Calculated properties

PBE+D3(BJ) run on BiSbS3 (C2/m), freestanding sheet, thickness 1 layer finished: valence band maximum below the vacuum level = 6.15 eV
LDA run on YAlO3 (R-3c), (11-20) surface, 5.3 Å film finished: valence band maximum below the vacuum level = 6.60 eV
PBEsol run on MoSSe, freestanding sheet (remark: doubtful) finished: valence band maximum below the vacuum level = 6.05 eV
PBE+D3(BJ) run on SnPt2S6 (P-31m), sheet, 1 layer finished: valence band maximum below the vacuum level = 6.41 eV
PBEsol run on KSbO3(10-11) (R-3), 4.5 Å thick film finished: valence band maximum below the vacuum level = 5.71 eV
r2SCAN run on Ca2VN3(001) (C2/c), 17.2 Å thick film finished: valence band maximum below the vacuum level = 4.59 eV
HSE06@PBE run on PbCO3, (010) film, about 8 Å thick finished: valence band maximum below the vacuum level = 7.96 eV
PBE run on ordered Ga0.8Al0.2As(100) (I-4), 9.1 Å thick film finished: valence band maximum below the vacuum level = 4.51 eV
PBE run on LiGaS2 (I-42d), (110) surface, 10.0 Å film finished: valence band maximum below the vacuum level = 6.32 eV
PBEsol run on corundum-type In2O3 (R-3c), (0001) surface, 7.3 Å film finished: valence band maximum below the vacuum level = 6.81 eV; vs experiment: In2O3 (Ia-3): ionisation energy = 8.15 eV
PBEsol run on ordered In0.5Ga0.5P0.25As0.75(010) (Cm), 4.1 Å thick film finished: valence band maximum below the vacuum level = 5.28 eV
PBE run on ordered Hf0.5Zr0.5C(10-10) (R-3m), 3.8 Å thick film finished: valence band maximum below the vacuum level = 3.54 eV